Crystal, Functional, Result, observed
"GaSb, doped with 10^19.38 cm⁻³ Zn, grown at 700 °C with anion share 1 and 10^−1 bar of hydrogen, annealed at 450 °C", r2SCAN, log10 of the free hole concentration p in cm⁻³ 19.38; log10 of the number of compensating elementary charges per cm³ 15.22; log10 concentration at the solubility limit (at./cm³) 20.84; dopant chemical potential relative to saturation -0.839 eV, -
dirhodium trioxide(II), evGW0 from r2SCAN, smallest direct gap from eigenvalue self-consistent GW0 1.62 eV, "Rh2O3 (III, Pbca): band gap = 1.2 eV"